Relaxed structures from a DFT study of interstitial O near the interface of monoclinic HfO2(001) on amorphous SiO2

They can include metastable forms and reference structures, such as a clean host or a free molecule. Learned potentials proposed many of the starting structures, and made any amorphous part.

A periodic cell (Hf50O179Si39, charge +1, net moment 1 μB), relaxed in r2SCAN:
268
Lattice="11.4649 0 0 0.1224 11.5557 0 0 0 26.6217" pbc="T T T"
O 0.514 4.077 0.025
O 10.451 1.852 0.072
O 2.865 8.631 0.083
O 7.919 8.88 0.128
O 3.407 11.297 0.08
O 1.165 6.714 0.207
O 6.066 4.144 0.264
O 2.731 2.272 0.494
O 0.567 9.297 0.492
O 7.417 0.267 0.612
O 9.646 5.268 0.579
O 5.461 6.989 0.745
Hf 5.642 11.414 0.673
Hf 3.545 6.77 0.913
Hf 9.975 9.021 0.962
Hf 0.74 2.233 1.191
Hf 7.688 4.51 1.18
Hf 9.093 0.8 1.372
Hf 4.668 3.183 1.359
Hf 2.38 10.09 1.535
Hf 0.118 5.576 1.572
O 3.56 4.895 1.729
Hf 6.809 7.995 1.666
O 1.154 0.306 1.758
O 8.262 2.71 1.768
O 5.817 9.723 1.868
O 10.62 7.36 1.992
O 5.445 1.453 2.35
O 7.731 6.164 2.443
O 10.104 10.698 2.386
O 0.892 3.767 2.523
O 3.27 8.351 2.558
O 10.781 1.754 2.716
O 8.597 8.674 2.708
O 6.26 4.04 2.786
O 1.647 6.277 2.828
O 3.833 10.971 2.761
O 3.518 2.855 3.222
O 8.123 0.575 3.267
O 10.336 5.133 3.253
O 1.227 9.737 3.27
O 5.88 7.59 3.49
Hf 0.19 0.006 3.626
Hf 7.122 2.311 3.642
Hf 2.597 4.624 3.676
Hf 9.483 6.975 3.686
Hf 4.815 9.352 3.723
Hf 3.957 1.056 4.004
Hf 10.841 3.355 4.128
Hf 6.306 5.691 4.139
Hf 1.757 7.933 4.114
Hf 8.65 10.312 4.066
O 1.918 0.791 4.389
O 4.304 5.407 4.446
O 6.635 10.05 4.427
O 8.834 3.055 4.475
O 11.212 7.575 4.553
O 5.852 1.318 5.014
O 10.533 10.548 5.033
O 1.291 3.635 5.084
O 8.207 5.931 5.098
O 3.637 8.248 5.151
O 11.131 1.47 5.313
O 8.924 8.392 5.345
O 4.351 10.723 5.336
O 6.579 3.785 5.352
O 2.047 6.076 5.404
O 3.583 2.039 5.894
O 1.358 8.963 5.94
O 8.267 11.296 5.912
O 10.483 4.374 5.958
O 5.946 6.582 6.042
Hf 1.579 1.74 6.249
Hf 8.463 4.067 6.31
Hf 3.921 6.361 6.338
Hf 10.83 8.633 6.312
Hf 6.268 10.967 6.265
Hf 9.889 0.425 6.676
Hf 5.318 2.74 6.674
Hf 3.105 9.657 6.726
Hf 0.756 5.063 6.755
Hf 7.691 7.352 6.751
O 2.124 11.443 7.026
O 8.956 2.247 7.1
O 4.351 4.524 7.102
O 6.681 9.117 7.066
O 11.303 6.859 7.212
O 6.21 1.051 7.636
O 10.879 10.29 7.634
O 1.648 3.359 7.687
O 8.566 5.663 7.752
O 3.993 7.952 7.757
O 0.091 1.303 7.922
O 4.772 10.527 7.921
O 7.002 3.64 7.966
O 2.44 5.92 8.012
O 9.339 8.215 7.979
O 8.829 0.111 8.494
O 4.288 2.43 8.525
O 11.165 4.721 8.633
O 2.024 9.309 8.555
O 6.665 7.05 8.682
Hf 1.081 11.132 8.845
Hf 7.907 1.889 8.869
Hf 3.329 4.193 8.912
Hf 5.666 8.815 8.912
Hf 10.227 6.538 9.03
Hf 4.706 0.601 9.262
Hf 0.156 2.888 9.335
Hf 9.373 9.848 9.306
Hf 7.104 5.213 9.399
Hf 2.488 7.516 9.392
O 2.712 0.243 9.652
O 7.381 9.604 9.661
O 5.077 4.906 9.838
O 9.633 2.453 9.851
O 0.514 7.144 9.902
O 6.588 0.865 10.232
O 11.265 10.13 10.192
O 2.062 3.111 10.252
O 8.969 5.407 10.38
O 4.398 7.734 10.399
O 0.468 0.987 10.514
O 7.333 3.317 10.51
O 5.146 10.235 10.501
O 2.783 5.592 10.599
O 9.625 7.994 10.634
O 4.326 1.588 11.087
O 2.115 8.847 11.104
O 8.973 10.998 11.092
O 11.294 3.776 11.269
Hf 2.325 1.157 11.514
O 6.704 6.113 11.504
Hf 7.073 10.526 11.549
Hf 9.23 3.659 11.566
Hf 4.712 5.936 11.6
Hf 11.493 8.425 11.612
Hf 10.606 0.078 11.82
Hf 6.136 2.235 11.772
Hf 1.661 4.452 11.911
Hf 3.963 9.464 11.935
Hf 8.373 7.087 12.315
O 7.458 8.789 12.292
O 3.012 11.078 12.329
O 4.966 3.854 12.498
O 1.571 7.423 12.6
O 10.952 9.945 12.71
O 7.216 0.724 12.849
O 9.642 1.705 12.804
O 2.55 2.836 12.864
O 7.623 3.134 13.023
O 9.446 4.998 13.033
O 10.455 7.231 13.007
O 0.714 0.678 13.133
O 4.146 7.739 13.065
O 5.473 10.526 13.075
O 3.213 5.493 13.161
O 0.634 5.196 13.371
O 4.795 1.578 13.642
Si 8.243 1.762 13.644
Si 4.01 3.05 13.571
Si 2.787 6.995 13.613
Si 10.667 5.779 13.755
Si 5.06 0.029 14.272
O 8.111 6.992 14.3
O 1.592 9.847 14.283
Si 0.842 11.317 14.468
O 3.872 3.564 15.05
O 2.339 7.426 15.107
O 3.955 11.014 15.108
O 10.809 11.056 15.078
O 8.192 1.72 15.26
O 10.682 5.637 15.338
O 6.2 0.201 15.38
Si 1.6 8.816 15.55
O 8.956 9.157 15.566
O 1.562 0.456 15.691
Si 8.255 7.683 15.742
O 11.512 8.633 15.949
Si 10.36 9.803 16.02
Si 6.904 1.371 16.24
Si 2.905 11.137 16.325
O 5.956 2.689 16.413
O 6.807 7.798 16.43
Si 4.585 3.57 16.501
O 2.418 9.623 16.705
O 4.783 5.135 16.814
Si 10.38 5.888 16.887
O 9.119 6.885 16.887
O 3.51 2.952 17.523
O 10.123 4.362 17.509
O 10.282 10.361 17.515
O 3.409 0.321 17.599
O 7.241 0.759 17.691
O 0.187 6.497 17.662
O 4.635 7.664 17.742
Si 6.155 8.265 17.825
O 6.397 9.855 17.883
Si 4.27 6.099 18.021
O 2.691 5.922 18.262
Si 3.088 1.688 18.424
Si 7.087 11.06 18.718
O 1.524 1.726 18.797
O 9.677 4.646 18.885
Si 1.241 6.288 18.863
Si 10.12 10.596 19.095
O 6.768 7.648 19.21
O 5.141 5.591 19.289
O 8.522 10.693 19.388
O 10.792 0.379 19.513
O 4.022 1.716 19.725
O 1.363 7.654 19.69
O 0.7 5.107 19.829
O 10.814 9.373 19.902
O 5.994 11.369 19.86
Si 0.456 1.426 19.985
Si 10.783 4.317 20.091
Si 6.271 6.401 20.117
O 11.13 2.778 20.332
O 7.539 5.49 20.497
Si 0.77 8.886 20.516
O 1.901 10.06 20.492
Si 4.883 0.764 20.702
O 1.281 0.914 21.294
O 9.94 4.846 21.365
O 5.908 1.696 21.522
O 5.52 6.806 21.514
Si 2.3 11.152 21.638
O 3.897 11.49 21.583
Si 8.395 5.011 21.784
O 5.249 4.177 21.98
O 0.535 8.461 22.065
O 7.769 3.581 22.289
Si 6.26 2.983 22.408
Si 5.034 5.676 22.569
O 8.295 6.173 22.926
O 3.521 5.805 23.058
O 1.814 10.516 23.071
Si 0.769 9.294 23.426
O 6.003 2.457 23.925
O 5.932 5.777 23.919
O 10.819 9.826 23.978
Si 7.3 6.563 24.152
O 10.075 0.7 24.31
O 1.617 4.793 24.326
O 11.253 2.965 24.379
O 7.019 8.127 24.356
Si 3.16 5.183 24.52
O 8.28 10.353 24.47
O 3.474 1.387 24.568
O 1.316 8.322 24.594
O 10.576 5.439 24.767
Si 9.796 10.754 24.789
Si 4.729 2.412 24.887
O 4.017 3.852 24.9
Si 0.277 4.361 25.041
Si 11.057 1.602 25.176
Si 7.244 9.424 25.31
O 8.021 5.993 25.515
O 1.075 1.029 25.66
O 3.448 6.218 25.676
O 5.919 10.232 25.703
Si 9.622 6.18 25.83
Si 2.708 1.059 25.96
O 10.081 7.694 26.01
Si 1.367 8.192 26.191
O 5.144 1.813 26.361
O 9.948 10.773 26.413

A periodic cell (Hf50O179Si39, net moment 2 μB), relaxed in r2SCAN:
268
Lattice="11.4649 0 0 0.1224 11.5557 0 0 0 26.6217" pbc="T T T"
O 0.512 4.061 0.027
O 10.468 1.817 0.075
O 2.866 8.625 0.069
O 7.917 8.839 0.104
O 3.427 11.298 0.075
O 1.164 6.707 0.191
O 6.103 4.146 0.281
O 2.749 2.273 0.484
O 9.633 5.267 0.537
O 0.569 9.284 0.49
O 7.433 0.242 0.599
O 5.448 6.997 0.724
Hf 5.657 11.396 0.67
Hf 3.538 6.764 0.916
Hf 9.972 9.004 0.958
Hf 0.753 2.216 1.199
Hf 7.717 4.485 1.213
Hf 9.098 0.783 1.384
Hf 4.687 3.174 1.367
Hf 2.381 10.078 1.534
Hf 0.111 5.564 1.569
O 3.576 4.888 1.728
Hf 6.798 7.982 1.665
O 1.162 0.295 1.754
O 8.277 2.683 1.785
O 5.82 9.717 1.868
O 10.607 7.341 1.982
O 5.442 1.43 2.343
O 7.719 6.153 2.44
O 10.1 10.68 2.374
O 0.883 3.755 2.517
O 3.261 8.332 2.547
O 10.783 1.733 2.716
O 8.588 8.66 2.701
O 6.263 4.009 2.804
O 1.638 6.254 2.823
O 3.823 10.949 2.769
O 3.51 2.837 3.207
O 10.301 5.105 3.217
O 8.113 0.552 3.266
O 1.217 9.72 3.255
O 5.859 7.569 3.477
Hf 0.304 11.543 3.633
Hf 7.111 2.285 3.672
Hf 2.59 4.605 3.682
Hf 9.465 6.959 3.689
Hf 4.804 9.338 3.737
Hf 3.942 1.04 4.013
Hf 10.825 3.342 4.131
Hf 1.746 7.919 4.117
Hf 8.632 10.293 4.081
Hf 6.285 5.675 4.155
O 1.903 0.774 4.386
O 6.621 10.027 4.439
O 8.821 3.02 4.496
O 4.289 5.375 4.458
O 11.196 7.548 4.547
O 5.835 1.304 5.018
O 10.516 10.54 5.027
O 1.272 3.626 5.067
O 8.188 5.921 5.095
O 3.616 8.239 5.142
O 11.115 1.459 5.319
O 8.909 8.381 5.336
O 4.339 10.712 5.341
O 6.569 3.773 5.381
O 2.039 6.068 5.414
O 3.561 2.029 5.884
O 10.46 4.385 5.93
O 1.331 8.962 5.913
O 8.249 11.29 5.921
O 5.919 6.577 6.031
Hf 1.559 1.716 6.266
Hf 8.445 4.049 6.336
Hf 10.808 8.627 6.309
Hf 6.243 10.957 6.29
Hf 3.899 6.328 6.379
Hf 9.867 0.426 6.701
Hf 5.281 2.734 6.712
Hf 3.077 9.632 6.735
Hf 0.74 5.047 6.752
Hf 7.66 7.34 6.761
O 2.1 11.422 7.026
O 8.957 2.253 7.146
O 4.317 4.509 7.131
O 6.675 9.116 7.085
O 11.303 6.862 7.21
O 10.84 10.277 7.628
O 6.181 1.033 7.652
O 1.602 3.347 7.654
O 3.966 7.934 7.745
O 8.532 5.645 7.751
O 0.068 1.271 7.928
O 4.746 10.505 7.926
O 6.971 3.61 8.008
O 9.315 8.198 7.968
O 2.398 5.891 8.069
O 8.808 0.114 8.529
O 4.236 2.404 8.517
O 1.979 9.272 8.531
O 11.105 4.697 8.578
O 6.614 7.019 8.645
Hf 7.909 1.908 8.942
Hf 5.613 8.788 8.925
Hf 1.059 11.1 8.866
Hf 3.242 4.157 8.995
Hf 10.203 6.505 8.986
Hf 4.687 0.593 9.281
Hf 0.131 2.882 9.336
Hf 9.35 9.84 9.316
Hf 7.019 5.194 9.437
Hf 2.417 7.511 9.456
O 2.688 0.22 9.647
O 7.359 9.503 9.719
O 9.588 2.511 9.927
O 4.999 4.854 9.851
O 0.453 7.065 9.949
O 2.011 3.02 10.184
O 11.232 10.091 10.188
O 6.583 0.86 10.258
O 8.935 5.454 10.404
O 4.33 7.714 10.368
O 0.412 0.956 10.515
O 5.112 10.207 10.502
O 7.323 3.355 10.599
O 9.611 7.989 10.592
O 2.695 5.527 10.75
O 4.309 1.618 11.067
O 8.944 10.924 11.13
O 11.298 3.834 11.187
O 2.037 8.715 11.189
O 6.575 6.2 11.356
Hf 2.278 1.238 11.476
Hf 4.576 5.883 11.614
Hf 7.025 10.442 11.594
Hf 9.28 3.729 11.726
Hf 11.515 8.237 11.712
Hf 6.132 2.21 11.807
Hf 10.731 11.521 11.819
Hf 3.801 9.462 11.882
Hf 8.354 7.08 11.988
Hf 1.305 4.676 12.347
O 2.963 11.128 12.29
O 7.447 8.745 12.432
O 4.98 3.856 12.512
O 10.998 9.829 12.713
O 9.65 1.63 12.804
O 2.485 2.918 12.821
O 1.306 6.778 12.83
O 7.198 0.63 12.877
O 8.656 5.26 13.012
O 10.277 7.103 12.966
O 3.933 7.734 13.015
O 0.689 0.671 13.126
O 7.634 3.022 13.095
O 5.411 10.501 13.059
O 10.89 4.683 13.338
O 3.281 5.417 13.36
Si 3.948 3.086 13.536
O 4.745 1.583 13.586
Si 8.258 1.639 13.65
Si 2.705 6.9 13.691
Si 9.834 5.861 14.085
Si 5.01 0.04 14.219
O 1.587 9.835 14.3
O 1.144 4.296 14.464
Si 0.848 11.323 14.457
O 8.618 6.923 14.704
O 10.802 11.075 15.049
O 3.813 3.424 15.071
O 3.907 11.02 15.059
O 2.333 7.45 15.17
O 8.214 1.609 15.276
O 6.114 0.232 15.373
O 10.348 5.372 15.61
Si 1.611 8.842 15.599
O 1.541 0.462 15.7
O 8.97 9.277 15.882
O 11.525 8.703 16.034
Si 8.477 7.734 16.077
Si 10.426 9.918 16.125
Si 6.879 1.367 16.215
Si 2.914 11.168 16.308
O 5.993 2.731 16.385
Si 4.592 3.565 16.467
O 6.945 7.722 16.547
O 4.764 5.157 16.68
O 2.442 9.662 16.735
Si 10.412 5.836 17.166
O 9.323 7.035 17.285
O 3.48 0.372 17.541
O 0.425 6.412 17.493
O 3.574 3.007 17.584
O 10.496 10.591 17.575
O 7.194 0.793 17.692
O 4.673 7.69 17.654
Si 6.174 8.302 17.833
O 6.401 9.891 17.827
Si 4.341 6.116 17.918
O 10.152 4.712 18.348
O 2.807 5.955 18.32
Si 3.139 1.699 18.414
Si 7.084 11.078 18.694
O 1.569 1.669 18.771
Si 1.35 6.391 18.814
O 5.258 5.583 19.135
Si 10.158 10.701 19.14
O 6.712 7.763 19.278
O 8.541 10.72 19.326
O 1.406 7.831 19.524
O 10.761 0.48 19.675
O 4.057 1.699 19.726
Si 10.839 4.454 19.827
O 0.738 5.328 19.865
O 10.816 9.451 19.935
O 6.003 11.328 19.868
Si 0.493 1.517 19.982
O 11.219 2.928 20.136
Si 6.26 6.427 20.068
O 7.529 5.509 20.391
Si 0.809 8.975 20.471
O 1.892 10.194 20.471
Si 4.913 0.752 20.707
O 9.899 4.881 21.076
O 1.322 1.051 21.315
O 5.455 6.762 21.444
O 5.968 1.676 21.502
Si 2.298 11.251 21.648
O 3.911 11.528 21.613
Si 8.412 5.029 21.652
O 5.25 4.141 21.942
O 0.638 8.479 22.011
O 7.793 3.608 22.206
Si 6.297 2.98 22.377
Si 5.032 5.639 22.53
O 8.334 6.192 22.799
O 3.535 5.771 23.057
O 1.79 10.58 23.058
Si 0.787 9.311 23.392
O 5.987 5.77 23.832
O 6.047 2.46 23.9
O 10.805 9.799 23.907
Si 7.353 6.57 24.049
O 10.104 0.672 24.299
O 1.66 4.707 24.333
O 7.044 8.127 24.289
O 11.233 2.953 24.386
Si 3.187 5.156 24.526
O 8.286 10.345 24.457
O 3.511 1.394 24.565
O 1.327 8.354 24.576
O 10.638 5.451 24.746
Si 9.81 10.725 24.766
Si 4.78 2.406 24.882
O 4.088 3.856 24.902
Si 0.297 4.338 25.042
Si 11.071 1.58 25.177
Si 7.253 9.4 25.287
O 8.075 5.993 25.394
O 1.102 1.027 25.641
O 3.444 6.209 25.668
O 5.93 10.208 25.69
Si 9.647 6.181 25.789
Si 2.734 1.061 25.954
O 10.104 7.694 25.986
Si 1.367 8.189 26.177
O 5.186 1.811 26.354
O 9.966 10.734 26.385

A periodic cell (Hf50O179Si39, charge -2), relaxed in r2SCAN:
268
Lattice="11.4649 0 0 0.1224 11.5557 0 0 0 26.6217" pbc="T T T"
O 0.499 4.058 0.017
O 10.477 1.802 0.059
O 2.854 8.621 0.064
O 7.911 8.844 0.092
O 3.433 11.294 0.057
O 1.135 6.704 0.16
O 6.11 4.147 0.255
O 2.74 2.27 0.466
O 9.636 5.27 0.526
O 0.564 9.287 0.482
O 7.437 0.24 0.587
O 5.42 6.998 0.744
Hf 5.655 11.405 0.687
Hf 3.509 6.765 0.951
Hf 9.966 9.011 0.955
Hf 0.752 2.217 1.197
Hf 7.715 4.489 1.2
Hf 9.096 0.79 1.383
Hf 4.701 3.179 1.368
Hf 2.385 10.084 1.532
Hf 0.109 5.567 1.565
O 1.166 0.3 1.734
O 3.574 4.871 1.699
Hf 6.793 7.979 1.662
O 8.289 2.691 1.759
O 5.825 9.721 1.851
O 10.603 7.343 1.957
O 5.454 1.428 2.326
O 7.721 6.156 2.421
O 10.104 10.684 2.351
O 0.89 3.761 2.502
O 3.273 8.348 2.536
O 10.788 1.737 2.704
O 8.59 8.667 2.683
O 3.836 10.961 2.745
O 6.266 4.009 2.776
O 1.675 6.273 2.762
O 3.532 2.847 3.202
O 10.318 5.117 3.211
O 1.229 9.734 3.245
O 8.124 0.565 3.252
O 5.878 7.588 3.473
Hf 0.192 0.002 3.639
Hf 7.116 2.297 3.673
Hf 2.591 4.612 3.673
Hf 9.469 6.974 3.687
Hf 4.815 9.354 3.738
Hf 3.943 1.046 4.024
Hf 10.832 3.347 4.139
Hf 1.754 7.925 4.115
Hf 8.643 10.303 4.083
Hf 6.294 5.68 4.152
O 1.908 0.793 4.364
O 4.296 5.396 4.41
O 6.632 10.05 4.414
O 8.828 3.025 4.475
O 11.204 7.565 4.513
O 5.848 1.319 5.002
O 1.282 3.633 5.043
O 10.533 10.551 5.006
O 8.204 5.933 5.075
O 3.625 8.255 5.123
O 11.126 1.471 5.31
O 6.58 3.787 5.343
O 2.038 6.07 5.348
O 8.921 8.398 5.308
O 4.352 10.728 5.321
O 3.57 2.021 5.878
O 10.466 4.377 5.922
O 1.341 8.946 5.904
O 8.269 11.3 5.906
O 5.926 6.581 6.001
Hf 1.56 1.737 6.288
Hf 8.45 4.053 6.335
Hf 10.812 8.634 6.308
Hf 6.257 10.971 6.289
Hf 3.893 6.344 6.355
Hf 9.886 0.442 6.722
Hf 5.294 2.746 6.715
Hf 3.08 9.645 6.747
Hf 0.754 5.049 6.753
Hf 7.663 7.349 6.759
O 2.093 11.429 6.984
O 8.971 2.261 7.132
O 4.326 4.523 7.077
O 6.697 9.134 7.051
O 11.283 6.854 7.168
O 6.198 1.031 7.633
O 1.634 3.368 7.612
O 10.856 10.28 7.603
O 8.547 5.647 7.73
O 3.988 7.934 7.718
O 0.081 1.294 7.94
O 9.323 8.209 7.942
O 4.762 10.511 7.902
O 6.987 3.613 7.953
O 2.384 5.919 7.957
O 8.827 0.124 8.528
O 4.286 2.43 8.503
O 2.018 9.309 8.521
O 11.141 4.704 8.602
O 6.621 7.037 8.587
Hf 5.628 8.81 8.919
Hf 1.078 11.122 8.871
Hf 7.927 1.932 8.951
Hf 3.236 4.188 8.963
Hf 10.213 6.513 8.98
Hf 4.702 0.609 9.279
Hf 9.377 9.841 9.324
Hf 7.011 5.2 9.42
Hf 0.133 2.906 9.462
Hf 2.441 7.491 9.451
O 2.715 0.266 9.583
O 7.376 9.492 9.712
O 5.037 4.818 9.787
O 9.568 2.525 9.949
O 0.458 7.092 9.89
O 2.082 2.98 10.11
O 11.251 10.099 10.15
O 6.631 0.862 10.252
O 4.37 7.81 10.342
O 8.958 5.461 10.401
O 0.439 0.93 10.53
O 7.271 3.383 10.544
O 2.827 5.667 10.518
O 5.138 10.251 10.489
O 9.627 7.981 10.564
O 4.352 1.599 11.063
O 8.972 10.878 11.14
O 6.541 6.268 11.225
O 2.043 8.637 11.197
O 11.329 3.631 11.341
Hf 2.299 1.276 11.468
Hf 4.544 5.873 11.548
Hf 7.027 10.458 11.585
Hf 6.171 2.222 11.789
Hf 9.314 3.834 11.761
Hf 11.531 8.091 11.751
Hf 10.789 11.435 11.842
Hf 8.293 7.11 11.935
Hf 3.815 9.431 11.854
O 2.938 11.095 12.169
O 7.401 8.766 12.442
O 5.021 3.874 12.457
O 11.062 9.719 12.7
O 7.172 0.595 12.901
O 9.71 1.36 12.932
O 2.537 2.834 12.868
O 1.252 6.751 12.946
O 10.176 7.002 12.947
O 7.78 2.945 13.019
O 8.32 5.368 13.02
O 3.922 7.685 12.978
Hf 1.091 4.502 13.113
O 5.378 10.502 13.068
O 0.737 0.626 13.155
O 10.468 4.535 13.348
O 3.277 5.373 13.292
Si 3.992 3.129 13.51
Si 8.304 1.547 13.649
O 4.841 1.636 13.572
Si 2.707 6.846 13.693
Si 9.588 5.789 14.084
Si 5.032 0.087 14.195
O 1.635 9.836 14.327
Si 0.86 11.303 14.489
O 8.571 6.989 14.766
O 1.234 4.393 14.873
O 3.966 3.489 15.044
O 3.86 11.197 15.015
O 10.812 10.999 15.055
O 2.445 7.455 15.186
O 8.195 1.603 15.277
O 6.095 0.222 15.408
O 10.082 5.256 15.632
Si 1.701 8.829 15.607
O 1.478 0.429 15.789
O 9.022 9.259 16.026
O 0.16 8.693 16.105
Si 6.879 1.366 16.221
Si 8.483 7.727 16.167
Si 10.497 9.88 16.178
Si 2.923 11.198 16.309
O 6.023 2.735 16.46
Si 4.63 3.588 16.479
O 6.946 7.739 16.631
O 2.562 9.66 16.722
O 4.816 5.17 16.756
Si 10.331 5.73 17.145
O 0.362 6.293 17.434
O 9.307 6.984 17.363
O 3.475 0.385 17.566
O 3.574 3.022 17.564
O 10.587 10.593 17.616
O 7.221 0.792 17.698
O 4.649 7.708 17.699
Si 6.144 8.326 17.882
O 6.361 9.914 17.862
Si 4.311 6.133 17.95
O 2.766 5.969 18.299
Si 3.133 1.728 18.404
O 10.099 4.634 18.373
Si 1.282 6.362 18.745
Si 7.091 11.092 18.697
O 1.564 1.71 18.786
O 5.176 5.634 19.226
Si 10.168 10.715 19.154
O 6.667 7.807 19.342
O 8.549 10.714 19.316
O 1.305 7.823 19.439
O 10.746 0.507 19.695
O 4.048 1.726 19.727
Si 10.812 4.441 19.837
O 0.7 5.33 19.85
O 6.031 11.368 19.886
Si 0.493 1.529 19.993
O 10.792 9.481 20.002
Si 6.22 6.464 20.117
O 11.225 2.934 20.211
O 7.491 5.532 20.406
Si 0.792 8.951 20.449
O 1.898 10.154 20.448
Si 4.904 0.772 20.698
O 9.872 4.892 21.084
O 1.328 1.021 21.309
O 5.931 1.701 21.523
O 5.458 6.801 21.518
Si 2.302 11.219 21.62
O 3.911 11.51 21.584
Si 8.387 5.045 21.655
O 5.23 4.168 21.964
O 0.666 8.436 21.991
O 7.772 3.621 22.206
Si 6.276 3.002 22.39
Si 5.018 5.659 22.573
O 8.309 6.201 22.809
O 1.8 10.548 23.032
O 3.518 5.795 23.085
Si 0.789 9.286 23.366
O 6.046 2.484 23.914
O 5.975 5.763 23.875
O 10.801 9.788 23.854
Si 7.337 6.578 24.068
O 10.112 0.659 24.275
O 1.643 4.71 24.328
O 7.02 8.135 24.292
O 11.228 2.944 24.377
O 8.288 10.334 24.431
Si 3.165 5.165 24.548
O 3.517 1.396 24.555
O 1.32 8.35 24.567
O 10.617 5.442 24.732
Si 9.815 10.708 24.738
Si 4.773 2.416 24.889
O 4.068 3.859 24.898
Si 0.28 4.332 25.037
Si 11.076 1.564 25.164
Si 7.247 9.414 25.285
O 8.069 6.005 25.404
O 1.107 1.004 25.603
O 3.425 6.21 25.69
O 5.931 10.232 25.678
Si 9.647 6.19 25.785
Si 2.732 1.056 25.943
O 10.098 7.704 25.96
Si 1.356 8.19 26.172
O 5.183 1.817 26.353
O 9.973 10.718 26.351
